Calculated properties

| formula | system | theory | remark | adsorption energy for molecular (undissociated) adsorption, negative if favourable [eV] |
|---|---|---|---|---|
| pristine W(110) | HfI4 adsorbed on a full inhibitor layer of bis(dimethylamino)dimethylsilane (bound by SiMe2(NMe2)2 → SiC4H12N* + C2H6N*; 1.3 per nm²), in-plane cell area 1.48 nm² | r2SCAN+rVV10 | not checked against measurements; it binds more strongly between the inhibitors | -0.58 |
| pristine Cu(111) | RuO4 adsorbed on a full inhibitor layer of benzenethiol (bound by PhSH → C6H5S* + ½ H2; 5.4 per nm²), less one molecule per cell,, in-plane cell area 1.48 nm² | r2SCAN+rVV10 | not checked against measurements; it binds more strongly between the inhibitors; the adsorbed precursor is ionized, so this holds only at about one per cell | -0.90 |
| a-Si3N4 with 4.3 NH2/nm² and 4.3 NH/nm² | Mo(CO)6 adsorbed on a full inhibitor layer of pivalic acid (bound by tBuCOOH + NH2* → C5H9O2* + NH3; 3.4 per nm²), less one molecule per cell,, in-plane cell area 1.16 nm² | r2SCAN+rVV10 | not checked against measurements; one patch of a glass that a learned potential made; the slab has a lower form | -0.58 |
| pristine Ru(0001) | tetrakis(dimethylamido)titanium adsorbed on a full inhibitor layer of butanethiol (bound by BuSH → C4H9S* + ½ H2; 5.7 per nm²), less one molecule per cell,, in-plane cell area 1.57 nm² | optB88-vdW//r2SCAN+rVV10 | not checked against measurements | -0.86 |
| amorphous SiO2 with 4.1 OH per nm² | bis(cyclopentadienyl)cobalt adsorbed on a full inhibitor layer of acetic acid (bound by AcOH + OH* → C2H3O2* + H2O; 3.4 per nm²), less one molecule per cell,, 1.45 nm² cell | optB88-vdW//r2SCAN+rVV10 | not checked against measurements; one patch of a glass that a learned potential made; the slab has a lower form | -0.84 |
| amorphous Al2O3 with 7.2 OH per nm² | MoCl5 adsorbed on a full inhibitor layer of HCOOH (bound by HCOOH + OH* → CHO2* + H2O; 4.5 per nm²), 1.11 nm² cell | HSE06-D3(BJ)//r2SCAN+rVV10 | not checked against measurements; one patch of a glass that a learned potential made; the slab has a lower form | -1.48 |
| bare Mo(110) | (2,4-dimethylpentadienyl)(ethylcyclopentadienyl)ruthenium adsorbed, 1.12 nm² cell | r2SCAN+rVV10 | crowded by its periodic images; the adsorbed molecule has a nearly broken bond | -3.97 |
| amorphous HfO2 with 6.7×10¹⁴ OH/cm² | MoCl5 adsorbed on a full inhibitor layer of 3-hexyne (bound by hexyne + H* → C6H11*; 2.5 per nm²), less one molecule per cell,, in-plane cell area 1.19 nm² | rev-vdW-DF2//r2SCAN+rVV10 | not checked against measurements; one patch of a glass that a learned potential made | -1.12 |
| bare (100) face of TiN | (2,4-dimethylpentadienyl)(ethylcyclopentadienyl)ruthenium adsorbed on a full inhibitor layer of acetic acid (bound by AcOH → C2H3O2* + ½ H2; 5.6 per nm²), less one molecule per cell,, in-plane cell area 1.78 nm² | optB88-vdW//r2SCAN+rVV10 | not checked against measurements | -1.45 |
| hydroxylated (-111) surface of monoclinic ZrO2, with 4.5 bridging OH groups per nm² | bis(ethylcyclopentadienyl)ruthenium adsorbed on a full inhibitor layer of aniline (bound by aniline + OH* → C6H6N* + H2O; 2.3 per nm²), in-plane cell area 1.33 nm² | ωB97M-V//r2SCAN+rVV10 | not checked against measurements | -1.19 |